DFT results

[MS0] TlAgS in Pnma, (010) surface plane, 8.7 Å thick film: calculated band gap = 1.54 eV
[DFT-r2SCAN] AsTe2 in P-3m1, (11-20) surface plane, 14.5 Å thick film: calculated band gap = 0.00 eV
[DFT-HSE06] TaNa2CsS4 in I-42m: calculated band gap = 3.58 eV
[DFT-HSE06] InGa2NiLu3Ge2 in Amm2: calculated band gap = 0.00 eV
[HSE12s] Ta5Cu4Ge4 in I4/m: calculated band gap = 0.00 eV
[N12-SX] AlGaBa in P4/nmm, (100) surface plane, 11.1 Å thick film: calculated band gap = 0.00 eV
[DFT-HSE06] Be2Zn3Se5 in R3m: calculated band gap = 2.96 eV
[DFT-r2SCAN] Au8NbTa3 in Immm: calculated band gap = 0.00 eV
[MGGAC] Al2YLa in I4/mmm: calculated band gap = 0.00 eV
[DFT-HSE06] K2NaScF6, (100) film, about 12 Å thick, with H for the outermost F: calculated band gap = 4.21 eV
[MGGAC] Co2SrPAs in I4mm: calculated band gap = 0.00 eV
[DFT (LDA)] BeSiSb2 in I-42d, (110) surface plane, 10.2 Å thick film: calculated band gap = 0.15 eV
[r2SCAN+SOC] In2AgCa3 in P4/mmm, (110) surface plane, 10.5 Å thick film: calculated band gap = 0.00 eV
[r2SCAN+D3(BJ)] Zn3BeTe4 in I-42m, (100) surface plane, 8.9 Å thick film: calculated band gap = 1.12 eV
[DFT-HSE06] Ge2SeTe in Pmc21, two-dimensional (2D) nanosheet, 2-layer slab (remark: doubtful: the cells may differ in a second way, such as a distortion that only some of them made, so their differences needn't come from the stated change): calculated band gap = 0.90 eV
[rev-vdW-DF2] GaInTe5 in Cmc21: calculated band gap = 0.68 eV
[SCAN+rVV10] Ir2TaYSb2 in Pmn21: calculated band gap = 0.99 eV
[DFT-PBEsol] CdLiBO3 in P-1, (001) surface plane, 5.5 Å thick film: calculated band gap = 2.89 eV
[PBEsol+DMFT] VRb2F5 in Immm: calculated band gap = 1.92 eV
[TM] Sr2RuH6 in Fm-3m, (110) surface, 5.3 Å film: calculated band gap = 2.10 eV
[DFT-HSE06] TlKO in C2/m, (010) surface plane, 5.4 Å thick film: calculated band gap = 1.52 eV
[PBEsol+DMFT] Ni2CaP4 in Fddd, (100) surface plane, 3.8 Å thick film: calculated band gap = 0.00 eV
[r2SCAN+D3(BJ)] Rh8Al in I4/mmm, (110) surface, 22.7 Å film: calculated band gap = 0.00 eV
[DFT-r2SCAN] AlIn4As5 in I-4, (100) surface plane, 19.0 Å thick film: calculated band gap = 1.15 eV
[v2-sregTM] RhIr2 in Immm: calculated band gap = 0.00 eV
[DFT-HSE06] RhIrTi2 in Cmcm, (001) surface plane, 8.5 Å thick film: calculated band gap = 0.00 eV
[HSEsol] thortveitite-type Sc2Ge2O7 in C2/m: calculated band gap = 6.25 eV
[DFT-r2SCAN] Al4RuSc5 in P4/mmm, (110) surface plane, 7.0 Å thick film: calculated band gap = 0.00 eV
[HSE03] NbZr5B3C2 in C2/m: calculated band gap = 0.00 eV
[TM] Sn2Tl2Al2La3 in Cm: calculated band gap = 0.00 eV
[HISS+SOC] MgSbSe2I in C2/m, (010) surface plane, 4.0 Å thick film: calculated band gap = 3.02 eV
[DFT-HSE06] Bi2CuKCs4 in R-3m: calculated band gap = 0.62 eV